[r²SCAN+rVV10] amorphous HfO₂ surface with an OH density of 6.7 nm⁻², reaction [C3H7O]* + HfCl4 → Cl* + [C3H7O]HfCl3 at a full inhibitor layer of isopropanol (bound by iPrOH + OH* → C3H7O* + H2O; 5.0 per nm²), 1.19 nm² supercell (remark: not checked against measurements; one patch of a glass that a learned potential made; other bonds change too): final-state energy with products adsorbed, relative to reactants at infinite separation = -0.60 eV, ΔE_rxn (separated reactants → separated products) = 0.14 eV